BaRh2In, (10-10)-oriented slab, ≈12-Å-thick layer with the outermost Rh substituted by Co, indices in the ordered crystal's lattice basis
functional: DFT-LDA
net magnetic moment: 0.22 μB per atom

V4Mn3Mo (space group Im-3m, #229)
functional: GGA-PBEsol
net magnetic moment: 0.06 μB per atom

(100) TiCoAl surface (space group I4mm, #107), thickness t = 5.6 Å
functional: PBEsol+SOC
net magnetic moment: 0.39 μB per atom

(100) FeBi2F8 surface (space group C2/m, #12), thickness t = 9.3 Å
functional: r2SCAN meta-GGA
net magnetic moment: 0.36 μB per atom

BaMnPtO6 (space group P312), (11-20) surface, 5.1 Å film
functional: r2SCAN+rVV10
net magnetic moment: 0.11 μB per atom

(001) CaCrO3 surface (space group Pnma, #62), thickness t = 10.5 Å
functional: optPBE-vdW
remark: not the ground state
net magnetic moment: 0.40 μB per atom

(10-10) Ti2NiAl3 surface (space group P6_3/mmc, #194), thickness t = 4.4 Å
functional: HSE12s
net magnetic moment: 0.45 μB per atom

(100) SrMnSi surface (space group P4/nmm, #129), thickness t = 5.9 Å
functional: r2SCAN meta-GGA
net magnetic moment: 0.80 μB per atom

Cr4Ru, (100)-oriented slab, t_film ≈ 10 Å, surface ∥ parent {210}_cubic, outermost Cr → Mn
functional: r2SCAN meta-GGA
remark: doubtful
net magnetic moment: 0.16 μB per atom

RbCo3O6, (010)-oriented slab, ≈13-Å-thick layer with the outermost Co substituted by Rh, indices in the ordered crystal's lattice basis
functional: HSE12
net magnetic moment: 0.20 μB per atom

VSn2PtS7Te (space group Cm)
functional: DFT-LDA
net magnetic moment: 0.11 μB per atom

Cs2Rh2NiS4, (110)-oriented slab, ≈8-Å-thick layer with the outermost S substituted by O, indices in the ordered crystal's lattice basis
functional: HSE06 hybrid DFT
net magnetic moment: 0.12 μB per atom

VO2 (vanadium(IV) oxide) (space group P-1, #2), (010)-oriented surface, thickness t = 10.0 Å
functional: GGA-PBEsol
net magnetic moment: 0.33 μB per atom

PuSb2 (space group Cmce), (110) surface, 8.6 Å film
functional: optPBE-vdW
net magnetic moment: 1.78 μB per atom

NpPd2Ge2 (space group I4/mmm), (100) surface, 4.1 Å film
functional: PBEsol+SOC
net magnetic moment: 0.76 μB per atom

(11-20) ZnReF6 surface (space group R-3, #148), thickness t = 12.9 Å
functional: r2SCAN meta-GGA
net magnetic moment: 0.38 μB per atom

HoMn2Si2 (space group I4/mmm, #139)
functional: rev-vdW-DF2+U
net magnetic moment: 1.46 μB per atom
measured: saturation moment per atom = 1.33 μB (ThCr2Si2 type, powder, 4.2 K, at 20 kOe, Faraday method)

TiCo2Al2 (space group I4mm), (100) surface, 11.2 Å film
functional: r2SCAN+rVV10
net magnetic moment: 0.48 μB per atom

Ba2Cu2CoO2Se2 (space group I4/mmm, #139)
functional: GGA-PBEsol
net magnetic moment: 0.23 μB per atom

(001) MnPt2Cu6 surface (space group C2/m, #12), thickness t = 11.1 Å
functional: r2SCAN+rVV10
remark: not the ground state
net magnetic moment: 0.49 μB per atom

(010) FeCo5 surface (space group Cmmm, #65), thickness t = 15.8 Å
functional: r2SCAN meta-GGA
net magnetic moment: 1.99 μB per atom

(10-10) BaRuV2O8 surface (space group P-3m1, #164), thickness t = 4.8 Å
functional: HSE06 hybrid DFT
net magnetic moment: 0.17 μB per atom

Cs2PuO2Cl4 (dicesium plutonyl tetrachloride) (space group C2/m, #12), (001)-oriented surface, thickness t = 11.8 Å
functional: r2SCAN meta-GGA
net magnetic moment: 0.22 μB per atom

Co4Cu, (110)-oriented slab, t_film ≈ 12 Å, surface ∥ parent {210}_cubic, outermost Co → Pt
functional: DFT-LDA
net magnetic moment: 1.14 μB per atom

(110) NiCu3 surface (space group P4/mmm, #123), thickness t = 3.5 Å
functional: DFT-LDA
net magnetic moment: 0.08 μB per atom

(100) YMn2B2 surface (space group I4/mmm, #139), thickness t = 6.9 Å
functional: DFT-LDA
net magnetic moment: 0.67 μB per atom

Mn3FeCoPd2Ni (space group C2/m, #12)
functional: GGA-PBEsol
net magnetic moment: 2.17 μB per atom

MnFeAu8Zn6 (space group I4/mmm, #139)
functional: r2SCAN-L
net magnetic moment: 0.45 μB per atom

Ir5Co (space group Pm, #6)
functional: GGA-PBEsol
net magnetic moment: 0.31 μB per atom

(11-20) Ni7Cu2 surface (space group P-31m, #162), thickness t = 6.4 Å
functional: DFT-LDA
net magnetic moment: 0.44 μB per atom

U4O8BrCl3, 2D sheet
functional: r2SCAN meta-GGA
net magnetic moment: 0.25 μB per atom

MoNi2Zn, (110)-oriented slab, roughly 7 Å in thickness, outermost Mo sites occupied by Cr
functional: DFT-LDA
net magnetic moment: 0.32 μB per atom